Within r2SCAN+rVV10, a parallel bilayer of WSe2 midway between AbA BcB and AbA CaC stacking (at +1% biaxial strain, sites lettered from the bottom, anions in capitals) (remark: not checked against measurements) is found to have an energy relative to AbA BcB stacking of 15.12 meV per unit cell and an interlayer spacing between the facing atomic planes of 3.380 Å.
Within r2SCAN meta-GGA, the F-C pair (F(O)–C(Si)) in low quartz (SiO2) (charge 0, C1 symmetry, local vibrational mode: the 2nd highest of 4, mainly a stretch of Si-F, in a phonon gap) (remark: its lab check passed, but had no case like this) is found to have a harmonic wavenumber of 942 cm-1 and a harmonic wavenumber (³⁰Si in place of ²⁸Si at a Si 1.58 Å from the defect's F) of 929 cm-1.
Within LC-ωPBE-D3(BJ)/SMD//B3LYP-D4, the aqueous cleavage of the Si-O bond of Si(OH)3-OTi(OH)3 (a cluster model of a silicate of Ti) by HF2⁻ (3 further explicit waters, etchant at 1 mol/L, associative path) (remark: this method missed its lab check; the change with temperature is unreliable; the metal has fewer neighbors than in many solids, so may react far more easily than its film; the metal may hold too few waters; forms with a further bridge, which can be much lower, were left out) is found to have a log10 of the Eyring rate per bond in s⁻¹ (80 °C, 1 mol/L of etchant) of 3.3.
the dissociation of MoO(NH3)Cl* into MoOCl* and NH3* on Mo/N-terminated β-Mo2N(001) was studied in harmonic transition-state theory on r2SCAN+rVV10//rev-vdW-DF2 (remark: the same calculation in rev-vdW-DF2 missed its lab check on barriers), where its log10 of the forward rate constant in s⁻¹ (200 °C) equals 6.9, its log10 of the forward rate constant in s⁻¹ (300 °C) equals 8.0 and its log10 of the forward rate constant in s⁻¹ (400 °C) equals 8.8.
Within r2SCAN meta-GGA, the β polymorph of Ga2O3 (C2/m) with 9.5×10²⁰ silicon atoms per cm³ in place of 2.5% of its gallium atoms (periodic array of neutral dopants, site beside 4 O, at the undoped r2SCAN lattice, no spin-orbit coupling) (remark: not checked against measurements) is found to have a Fermi level above the conduction band edge (undoped host with as many electrons in jellium) of 1.046 eV.
CuAuSn (space group I4/mmm, no. 139) ((111) top surface, current in that plane and perpendicular to [1-10], single crystal with fully diffuse surfaces) was studied in r2SCAN + a Boltzmann size-effect model (remark: not checked against measurements; its bulk resistivity comes from a calculation that missed its lab check), where its square-wire resistivity at 295 K (5 nm wide) equals 40.2 μΩ cm, its square-wire resistivity at 295 K (10 nm wide) equals 27.8 μΩ cm and its square-wire resistivity at 295 K (20 nm wide) equals 21.5 μΩ cm.
The reaction O-H* + Ru(acac)2(CO)2 → O-Ru(acac)(CO)2* + Hacac (Ru(acac)2(CO)2 = bis(acetylacetonato)dicarbonylruthenium) on amorphous WO3 with 4.1 OH per nm² (a model of tungsten's native oxide) (1.46 nm² cell) was studied in optB88-vdW//r2SCAN+rVV10 (remark: not checked against measurements; one patch of a glass that a learned potential made), where its reaction energy (from the separated reactants to the adsorbed products) equals -1.12 eV, its reaction energy (from the separated reactants to the separated products) equals -0.16 eV and its desorption energy of the gaseous product equals 0.97 eV.
Within ωB97M-V without VV10//ωB97X-D3(BJ), gaseous Cu(nacnac)(CO) (name: carbonyl(N,N'-dimethyl-2,4-pentanediiminato)copper) is found to have a dipole moment of 0.24 D.
Within r2SCAN meta-GGA, a Zn atom (bonded to 4 O; to 5 O without the defect; 2.38 Å from the defect) at an O vacancy (charge 0; the missing O was bonded to 1 In and 3 Zn; nearest metals Zn at 1.7 Å, Zn at 1.9 Å, In at 2.2 Å, Zn at 2.4 Å and Zn at 3.1 Å) in amorphous In-Zn oxide (In:Zn = 1:3) (remark: such values missed their lab check; a learned potential made the glass; it may ionize in a larger cell; the sign means little, as η is near 1) is found to have a quadrupole coupling C_Q of ⁶⁷Zn of -23.5 MHz and a field-gradient asymmetry η of 0.94.
An O atom (bonded to 1 In, 2 Ga and 1 Zn; to 2 Ga and 1 Zn without the defect; 3.95 Å from the defect) at an O vacancy holding two H (charge 0; as two H on metals; the missing O was bonded to 4 In; nearest metals In at 1.9 Å, In at 2.4 Å, In at 2.6 Å, In at 3.5 Å and In at 3.6 Å) in amorphous 2:1:1 indium-gallium-zinc oxide was studied in HSE06 on r2SCAN geometries (remark: such values missed their lab check; a learned potential made the glass; includes a lasting rearrangement of the glass), where its quadrupole coupling C_Q of ¹⁷O equals 2.90 MHz.
Within r2SCAN meta-GGA, interstitial H in amorphous In-Ga-Zn oxide (In:Ga:Zn = 3:2:1) (174-atom sample no. 6, Fermi level at the conduction band minimum, against ½H2) (remark: a learned potential made the glass; not checked against measurements) is found to have a formation energy at the most stable site (charge +1) of -1.27 eV and a formation energy at the most stable site (charge -1, counting only the hydride at -1) of 0.92 eV.
Within r2SCAN on r2SCAN+rVV10 geometries, a Cl atom (in Cl3Ga; bonded to Ga, and to Si of the surface) of reacted GaCl3 (inserted into a surface Si-Si bond) on H/Si(100)-(2×1) (1 ML, one H per dimer atom) (coverage 0.85 per nm²) (remark: other products may be lower) is found to have a Bader charge of Cl (ground state) of -0.72 e, a Bader charge of Cl (with the core hole, counting its charge) of -0.04 e and an adsorbate's gain of Bader electrons with the core hole (which overstates the charge transfer) of 0.31.
LaTiGe3 (space group P6_3/mmc, no. 194) (r2SCAN structure) was studied in HSE06 hybrid DFT, where its ballistic conductance per area (across the (0001) plane) equals 0.257 ×10¹⁵ S/m², its ballistic conductance per area (across the (10-10) plane) equals 0.242 ×10¹⁵ S/m², its ballistic conductance per area (across the (11-20) plane) equals 0.243 ×10¹⁵ S/m² and its ballistic conductance per area (across the (10-11) plane) equals 0.239 ×10¹⁵ S/m².
Within r2SCAN+rVV10, wurtzite ZnO with Hf on 4.17% of the cation sites and compensating vacancies on 4.17% of the cation sites (stress-free, one quasi-random Zn44Hf2O48 cell, single domain) (remark: this method missed its lab check) is found to have a piezoelectric constant d33 of 17.5 pm/V, a piezoelectric constant d31 of -8.1 pm/V, a piezoelectric constant d15 of -14.5 pm/V and a piezoelectric constant d33,f of a clamped film (along c) of 7.49 pm/V.
Within r2SCAN+rVV10, supported Mo_4 cluster on bare β-phase Si3N4(0001) (lowest heaped or upright form) (remark: an atom lies within the surface; the surface is metastable, as it has a lower form) is found to have a shortest Mo-Mo distance within the cluster of 2.36 Å, a shortest distance to a surface N atom of 2.11 Å, a net Bader charge on the cluster of 2.52 e, a net Hirshfeld spin moment on the cluster of 0.0 μB and an adhesion energy against the free cluster frozen in this shape (positive if bound) of 13.84 eV.
Ta (space group Im-3m, no. 229) was studied in RPBE on rescaled r2SCAN geometries (remark: not checked against measurements), where its bulk ballistic conductance per area at 300 K (along [001]) equals 1.74 ×10¹⁵ S/m².
the reaction Ru(dmpd)2* → Ru(CH3C(CH2)CHC(CH2)CH2)(dmpd)* + H* on Ru(10-15) (dmpd: 2,4-dimethylpentadienyl) was studied in RPBE//rev-vdW-DF2, where its activation barrier from the adsorbed reactant equals 0.60 eV and its energy of the transition state relative to the gas-phase reactant equals -0.67 eV.
Within ωB97M-V//ωB97X-D3(BJ), gaseous Ti(OEt)⁺ (cation of: ethoxotitanium) is found to have a ground-state spin multiplicity of 3.
an unsupported 8-cation-layer HfO2 (101) slab cleaved from the tetragonal P42/nmc phase (indexed on a 3.6 × 3.6 × 5.2 Å cell, bare) was studied in one-shot HSE06 on r2SCAN+rVV10 orbitals and geometries (remark: not checked against measurements; the k-mesh can miss a band edge), where its electron affinity (from the bulk band edge, mean of both faces) equals 2.00 eV.
HfNi2Si2 (space group I4/mmm, no. 139) (averaged over orientations, single crystal with fully diffuse surfaces) was studied in r2SCAN + a Boltzmann size-effect model (remark: not checked against measurements; its bulk resistivity comes from a calculation that missed its lab check), where its thin-film resistivity at 295 K (5 nm thick) equals 23.2 μΩ cm, its thin-film resistivity at 295 K (10 nm thick) equals 18.2 μΩ cm, its thin-film resistivity at 295 K (20 nm thick) equals 15.5 μΩ cm and its thin-film resistivity at 295 K (50 nm thick) equals 13.9 μΩ cm.
An O atom (bonded to 1 In, 1 Ga and 1 Zn; 3.46 Å from the defect) at interstitial H (charge -1; as H on metal; nearest metals Zn at 1.6 Å, Zn at 1.7 Å, In at 2.9 Å, In at 3.1 Å and Zn at 3.3 Å) in amorphous In-Ga-Zn oxide (In:Ga:Zn = 2:1:3) was studied in r2SCAN meta-GGA (remark: not checked against measurements; a learned potential made the glass; usually not the lowest form at this charge; without the cell's charged background, about 0.2 eV higher per unit of positive charge; with the core hole its sign may differ), where its initial-state O 1s binding-energy shift (relative to its element's mean in the defect-free film) equals -0.62 eV and its initial-state O 1s binding-energy shift (relative to the same atom without the defect) equals -0.39 eV.
H_i in low-density a-InGaZnO4 (ρ = 5.53 g/cm³) (168-atom sample no. 3) was studied in HSE06 (relaxed in HSE06) (remark: a learned potential made the glass; the activation energy is too high, to judge by measurements; the highest saddle's energy is only estimated), where its long-range migration barrier from the deepest site (charge +1) equals 1.42 eV.
Within PBE0-D3(BJ)//ωB97X-D3(BJ), the AsCl⁻ + Cl dissociation channel of electron attachment to an isolated AsCl2 molecule (remark: not checked against measurements) is found to have a thermochemical threshold energy at 0 K of 1.96 eV.
Within r2SCAN-D4/SMD//B3LYP-D4 with no outer waters, the reaction [Hf(OH)4(H2O)2] + C10H16N2O8 ⇌ [Hf(C10H12N2O8)(H2O)2] + 4 H2O in aqueous solution (ligand, in any protonation state: ethylenediaminetetraacetate) (remark: not checked against measurements, and ωB97M-V/SMD's mean absolute error on binding constants is 8.1 log units) is found to have a log10 of the equilibrium constant at 25 °C of 32.0.
Within r2SCAN with semicore states, an O atom (bonded to 3 In and 1 Zn at 1.95 to 2.23 Å) in amorphous In-Ga-Zn oxide (In:Ga:Zn = 5:1:3) (defect-free, quenched sample 2) (remark: such values missed their lab check; a learned potential made the glass) is found to have a quadrupole coupling C_Q of ¹⁷O of 2.02 MHz.
O vacancy in the vicinity of the a-SiO2/a-HfO2 interface (1.5 Å into the amorphous SiO2 from interface 1, total charge +1, reaction: H in the O vacancy → the vacancy + H on a nearby anion) was studied in r2SCAN meta-GGA (remark: one path at one site in one model; more than one step, with one saddle converged; only H's modes are counted; not checked against measurements), where its zero-point correction to the forward barrier (with hydrogen) equals -0.075 eV, its zero-point correction to the forward barrier (with deuterium) equals -0.053 eV, its zero-point correction to the reverse barrier (with hydrogen) equals -0.145 eV, its zero-point correction to the reverse barrier (with deuterium) equals -0.103 eV, its zero-point correction to the reaction energy (with hydrogen) equals 0.070 eV and its zero-point correction to the reaction energy (with deuterium) equals 0.050 eV.
Within PBE0-D3(BJ), the gas-phase reaction Co(Me-amd)3 + H2O → Co(OH)(Me-amd)2 + HMe-amd (Me-amd: N,N'-dimethylacetamidinato) (remark: not checked against measurements) is found to have a reaction enthalpy at 298 K of 59.9 kJ/mol and a reaction entropy at 298 K and 1 bar of 55 J/(mol K).
Within rev-vdW-DF2, Ti(CH3CH(CH2)CH3)I3(ad) → TiI3(ad) + CH3CH(CH2)CH3(ad) on Al3Ti(110) (Al-terminated) (remark: this method puts whole depositions too far uphill) is found to have a reaction energy (each species adsorbed separately) of -0.05 eV.
SiH4 adsorbed on GaAs(110), with one OH on each top Ga and one H on each top As (coverage 0.74 per nm², intact) was studied in rev-vdW-DF2//r2SCAN+rVV10 (remark: not checked against measurements; the surface is metastable, as it has a lower form), where its adsorption energy (negative if bound) equals -0.21 eV.
Within r2SCAN meta-GGA, an O atom (bonded to 3 In; 2.89 Å from the defect) at interstitial H (charge -1; as H on metal; nearest metals In at 1.9 Å, In at 1.9 Å, In at 2.8 Å, In at 3.0 Å and In at 3.3 Å) in amorphous In-Ga-O with In:Ga = 2:1 (remark: not checked against measurements; a learned potential made the glass; usually not the lowest form at this charge; includes a lasting rearrangement of the glass; without the cell's charged background, about 0.2 eV higher per unit of positive charge; with the core hole its sign may differ) is found to have an initial-state O 1s binding-energy shift (relative to its element's mean in the defect-free film) of -0.41 eV and an initial-state O 1s binding-energy shift (relative to the same atom without the defect) of -0.02 eV.
Within scalar-relativistic CCSD(T), a free pair of neutral aluminum and zinc atoms (lowest electronic state found, head-on collision, by centre-of-mass energy) (remark: not checked against measurements) is found to have a distance of closest approach (at 1000 eV) of 0.457 Å and a distance of closest approach (at 3000 eV) of 0.3034 Å.
the reaction 3 Rh(CH2CHCH2)3(g) + 2 Si2H6(g) → Rh3Si4(s) + 9 CH3CHCH2(g) + 3/2 H2(g) was studied in r2SCAN+rVV10//rev-vdW-DF2 (remark: this method missed its lab check, putting depositions too far uphill), where its electronic reaction energy equals -12.09 eV, its reaction free energy with each gas at 1 bar (200 °C) equals -15.99 eV, its reaction free energy with each gas at 1 bar (300 °C) equals -16.88 eV and its reaction free energy with each gas at 1 bar (400 °C) equals -17.75 eV.